DFT results

Q: What does r²SCAN+rVV10 with HSE06 band edges give for Ir on the In site in AlIn3As4 [P-43m, #215] (ordered alloy, under the most favorable growth conditions for the defect, Δμ_Ir = -1.1 eV and Δμ_In = -0.44 eV relative to the elemental phases) (remark: the defect may not keep this charge in a larger cell; not checked against measurements)?
A: The formation energy (charge +3, Fermi level at VBM) is 3.06 eV and the formation energy (charge -2, Fermi level at VBM) is 5.58 eV.

Q: What does r²SCAN+rVV10 with HSE06 band edges give for Pt on the Cd site in CdMg3Te4 [P-43m, #215] (ordered alloy, Δμ_Pt = 0 eV and Δμ_Cd = 0 eV relative to the elemental phases) (remark: not checked against measurements)?
A: The formation energy (charge +2, Fermi level at VBM) is 1.95 eV, the formation energy (charge +1, Fermi level at VBM) is 1.86 eV, the formation energy (charge 0, Fermi level at VBM) is 2.57 eV, the formation energy (charge -1, Fermi level at VBM) is 4.25 eV, the formation energy (charge -2, Fermi level at VBM) is 6.60 eV and the formation energy (EF = Eg/2) is 2.57 eV.

Q: What does r²SCAN with HSE06 band edges + a hydrogenic model with r²SCAN's band mass give for Se on As's site in Al8SbAs7 [F-43m] (an ordered alloy, on the 24g site with 4 Al neighbours at a mean 2.47 Å, in the growth that favours it most, with chemical potentials relative to the elements of -1.68 eV for Se and -1.25 eV for As) (remark: not checked against measurements)?
A: The formation energy (charge 0, Fermi level at VBM) is 0.86 eV.

Q: What does r²SCAN with HSE06 band edges give for interstitial B in GaAl3P4 [P-43m] (an ordered alloy, in the growth that favours it most, with chemical potentials relative to the elements of -0.2 eV for B) (remark: a lower state may be missing; not checked against measurements)?
A: The formation energy (charge +2, Fermi level at VBM) is 2.51 eV, the formation energy (charge +1, Fermi level at VBM) is 2.75 eV, the formation energy (charge 0, Fermi level at VBM) is 4.44 eV, the formation energy (charge -1, Fermi level at VBM) is 6.35 eV, the formation energy (charge -2, Fermi level at VBM) is 9.17 eV and the formation energy (charge -3, Fermi level at VBM) is 11.95 eV.

Q: What does HSE06 hybrid DFT give for Nb on the Sb site in stibnite Sb2S3 [Pnma, #62] (at the 4c position, 5 × S at ⟨d⟩ = 2.70 Å, Δμ = 0 for every species exchanged, relative to its elemental phase) (remark: a hybrid suits this metal reservoir poorly; not checked against measurements)?
A: The formation energy (charge -4, Fermi level at VBM) is 4.96 eV.

Q: What does r²SCAN with HSE06 band edges give for Li on Al's site in InAl3P4 [P-43m] (an ordered alloy, in the growth that favours it most, with chemical potentials relative to the elements of -1.19 eV for Li and -1.38 eV for Al) (remark: an unsure finite-size correction; not checked against measurements)?
A: The formation energy (charge +4, Fermi level at VBM) is 1.96 eV.

Task: estimate the r²SCAN with HSE06 band edges result for Ce on Al's site in Al7BN8 [Cm] (an ordered alloy, on the 4b site with 4 N neighbours at a mean 1.90 Å, in the growth that favours it most, with chemical potentials relative to the elements of -1.63 eV for Ce and -1.45 eV for Al) (remark: the host itself is unstable; the chemical potentials are unsure; not converged with the cell's size; not checked against measurements).
Answer: formation energy (charge +2, Fermi level at VBM) -0.77 eV, formation energy (charge +1, Fermi level at VBM) -0.18 eV, formation energy (charge 0, Fermi level at VBM) 2.87 eV, formation energy (charge -1, Fermi level at VBM) 7.35 eV, formation energy (charge -2, Fermi level at VBM) 12.12 eV and formation energy (charge -3, Fermi level at VBM) 17.56 eV

Task: estimate the r²SCAN+rVV10 with HSE06 band edges + a hydrogenic model with r²SCAN's band mass result for Cu on Sb's site in BiSbTe3 [P2/m] (an ordered alloy, in the growth that favours it most, with chemical potentials relative to the elements of -0.14 eV for Cu and -0.33 eV for Sb) (remark: an unsure finite-size correction; not checked against measurements).
Answer: formation energy (charge -1, Fermi level at VBM) 0.85 eV

Task: estimate the r²SCAN with HSE06 band edges result for Rh on the La site in rhombohedral AlLaO3 [R-3c, #167] (best-case growth conditions for incorporation, μ_Rh = -0.69 eV and μ_La = -8.14 eV with the elemental standard states as zero) (remark: not checked against measurements).
Answer: formation energy (charge +2, Fermi level at VBM) 0.59 eV, formation energy (charge +1, Fermi level at VBM) 1.56 eV, formation energy (charge 0, Fermi level at VBM) 2.48 eV, formation energy (charge -1, Fermi level at VBM) 5.13 eV, formation energy (charge -2, Fermi level at VBM) 8.33 eV and formation energy (charge -3, Fermi level at VBM) 13.45 eV

Task: estimate the r²SCAN with HSE06 band edges result for As on the O site in tetragonal perovskite TiPbO3 (Wyckoff site 1b, coordination number 1 with Ti ligands, mean distance 1.76 Å, optimal growth conditions for this dopant, elemental-referenced chemical potentials -0.01 eV (As) and -2.51 eV (O)) (remark: an unsure finite-size correction; not checked against measurements).
Answer: formation energy (charge +7, Fermi level at VBM) -3.63 eV and formation energy (charge +6, Fermi level at VBM) -2.36 eV

Task: estimate the r²SCAN with HSE06 band edges result for interstitial O in B4C [Cm, #8] (under the most favourable growth conditions for the dopant, Δμ_O = -4.32 eV relative to the elemental phase) (remark: a lower state may be missing; the defect may not keep this charge in a larger cell; not checked against measurements).
Answer: formation energy (charge +1, Fermi level at VBM) 3.19 eV

Task: estimate the r²SCAN with HSE06 band edges result for Ca on the Al site in AlGa3P4 [P-43m, #215] (ordered alloy, under the most favorable growth conditions for the defect, Δμ_Ca = -2.4 eV and Δμ_Al = -1.25 eV relative to the elemental phases) (remark: not converged with the cell's size; the defect may not keep this charge in a larger cell; not checked against measurements).
Answer: formation energy (charge +2, Fermi level at VBM) 3.93 eV

Q: What does r²SCAN+rVV10 with HSE06 band edges give for Ag on the Mg site in ZnMgSe2 [P-4m2, #115] (ordered alloy, under the most favorable growth conditions for the defect, Δμ_Ag = -0.15 eV and Δμ_Mg = -2.88 eV relative to the elemental phases) (remark: not checked against measurements)?
A: The formation energy (charge -1, Fermi level at VBM) is 1.86 eV and the formation energy (EF = Eg/2) is 0.39 eV.

Task: estimate the HSE06 hybrid DFT result for K on the Zn site in GaInZnO4 [R3m, #160] (each chemical potential set to the energy per atom of the pure element) (remark: not checked against measurements).
Answer: formation energy (charge +1, Fermi level at VBM) 3.62 eV

Task: estimate the r²SCAN with HSE06 band edges result for Ta on the Ga site in AlGa7As8 [F-43m, #216] (ordered alloy, substitution at a 4a site surrounded by 4 arsenic atoms on average 2.46 Å away, grown to best favour this substitution, with tantalum and gallium chemical potentials of -0.51 and -0.14 eV referenced to the pure elements) (remark: not checked against measurements).
Answer: formation energy (charge +2, Fermi level at VBM) 1.79 eV, formation energy (charge +1, Fermi level at VBM) 2.03 eV, formation energy (charge 0, Fermi level at VBM) 2.63 eV, formation energy (charge -2, Fermi level at VBM) 6.59 eV and formation energy (EF = Eg/2) 2.63 eV

Task: estimate the r²SCAN with HSE06 band edges + a polaron self-interaction correction result for C on the N site in Al7GaN8 [Cm, #8] (chemically ordered alloy, host site 2a with 3 Al/1 Ga coordination, d_avg = 1.91 Å, in the growth limit that most favors the defect, μ_C = 0 eV and μ_N = -1.3 eV vs. the elements) (remark: not checked against measurements).
Answer: formation energy (charge 0, Fermi level at VBM) 3.50 eV